Simulation summary

PET-OMat-S (machine-learned potential) predicts that Ag2B2SeTe3 in C2 (under biaxial strain of -1.5% in the (001) plane) has an elastic strain energy of 2.589 meV atom⁻¹ and a ⟨σ∥⟩ (tension positive) of -1.183 GPa.
PET-OMat-S (machine-learned potential) gives Ba2SrPbSe4 in P2/m (+2.25% biaxial strain in the (001) plane) an elastic strain energy of 6.260 meV atom⁻¹ and a ⟨σ∥⟩ (tension positive) of 1.293 GPa.
r2SCAN predicts that KIrS2 in R3m (+3% strain along the [0001] axis, no transverse cell relaxation) has an elastic strain energy of 5.530 meV atom⁻¹ and a uniaxial stress (tension positive) of 2.849 GPa.
MACE-MPA-0 (machine-learned potential) predicts that aluminum nitride in F-43m (under +3.38% shear between [110] and [001]) has an elastic strain energy of 6.318 meV atom⁻¹ and a shear component of the stress tensor of 5.632 GPa.
rVV10 gives As2OSeS in P1 (under biaxial strain of -1.6% in the (010) plane) an elastic strain energy of 1.106 meV atom⁻¹ and a ⟨σ∥⟩ (tension positive) of -0.520 GPa.
SevenNet-0 (machine-learned potential) gives HfTaNbC3 in Imm2 (-1.5% uniaxial strain along [100], other dimensions held) an elastic strain energy of 3.890 meV atom⁻¹ and a uniaxial stress (tension positive) of -7.197 GPa.
PBEsol predicts that ordered Sc0.75Al0.25N in I4/mmm (under biaxial strain of -0.5% in the (001) plane) has an elastic strain energy of 0.829 meV atom⁻¹ and a ⟨σ∥⟩ (tension positive) of -2.301 GPa.
PET-OMAD-S (machine-learned potential) gives Ba2BiSbO6 in R-3 (under biaxial strain of -2% in the (0001) plane) an elastic strain energy of 7.943 meV atom⁻¹ and a ⟨σ∥⟩ (tension positive) of -3.999 GPa.
optB88-vdW gives ordered ZnS0.5Se0.5 in R3m (under biaxial strain of +1% in the (0001) plane) an elastic strain energy of 1.512 meV atom⁻¹ and a ⟨σ∥⟩ (tension positive) of 1.236 GPa.
r2SCAN gives Sr4Sb2O in I4mm (-1.2% biaxial strain in the (001) plane) an elastic strain energy of 2.675 meV atom⁻¹ and a ⟨σ∥⟩ (tension positive) of -1.183 GPa.
PET-MAD-S 1.6 (machine-learned potential) predicts that L12 titanium trialuminide in Pm-3m (under biaxial strain of +1% in the (001) plane, other dimensions fixed) has an elastic strain energy of 2.056 meV atom⁻¹ and a ⟨σ∥⟩ (tension positive) of 2.127 GPa.
r2SCAN predicts that SrNiTeO6 in P312 (under biaxial strain of +2.4% in the (0001) plane) has an elastic strain energy of 12.92 meV atom⁻¹ and a ⟨σ∥⟩ (tension positive) of 6.398 GPa.
r2SCAN predicts that Ti3TaNb2W3Al3 in Imm2 (under biaxial strain of -1% in the (001) plane) has an elastic strain energy of 1.648 meV atom⁻¹ and a ⟨σ∥⟩ (tension positive) of -1.599 GPa.
HISS gives NbW2Mo9 in Immm (+1.5% biaxial strain in the (010) plane) (remark: doubtful) an elastic strain energy of 10.46 meV atom⁻¹.
SOGGA predicts that GaAl2BN4 in I-4 (-2% biaxial strain in the (001) plane) has an elastic strain energy of 8.363 meV atom⁻¹ and a ⟨σ∥⟩ (tension positive) of -7.261 GPa.
PET-OMat-S (machine-learned potential) gives alpha-gallium(III) nitride (under +3% shear between [0001] and [1-100]) an elastic strain energy of 3.342 meV atom⁻¹ and a shear component of the stress tensor of 2.971 GPa.
MACE-MPA-0 (machine-learned potential) predicts that low cristobalite (silicon dioxide) (under biaxial strain of -0.5% in the (001) plane) has an elastic strain energy of 0.154 meV atom⁻¹ and a ⟨σ∥⟩ (tension positive) of -0.310 GPa.
AM05 predicts that C40 molybdenum disilicide (under +3.6% shear between [1-100] and [0001]) has an elastic strain energy of 8.042 meV atom⁻¹ and a shear component of the stress tensor of 5.421 GPa.
PET-OMat-S (machine-learned potential) predicts that Sc2InAlN4 in P4mm (+0.75% biaxial strain in the (001) plane) has an elastic strain energy of 1.225 meV atom⁻¹ and a ⟨σ∥⟩ (tension positive) of 2.280 GPa.
r²SCAN+rVV10 predicts that SnPtS2Se2 in P-3m1 (+2% biaxial strain in the (0001) plane) has an elastic strain energy of 8.452 meV atom⁻¹ and a ⟨σ∥⟩ (tension positive) of 2.971 GPa.
PET-OMAD-S+D3(BJ) (machine-learned potential) gives AgIn3Sb2Te2 in P-4m2 (under biaxial strain of +3% in the (001) plane) an elastic strain energy of 7.452 meV atom⁻¹ and a ⟨σ∥⟩ (tension positive) of 1.088 GPa.
PBEsol predicts that Ba2In2O5 in Ima2 (+1.2% uniaxial strain along [100]) has an elastic strain energy of 0.649 meV atom⁻¹ and a uniaxial stress (tension positive) of 1.040 GPa.
PBEsol gives Ca3WO6 in P21/c (+1.5% shear strain between [100] and [010]) an elastic strain energy of 0.620 meV atom⁻¹ and a shear component of the stress tensor of 1.044 GPa.
MACE-MPA-0 (machine-learned potential) gives ordered ZnS0.5Te0.5 in P3m1 (+3% strain along the [11-20] axis, no transverse cell relaxation) an elastic strain energy of 4.855 meV atom⁻¹ and a uniaxial stress (tension positive) of 2.039 GPa.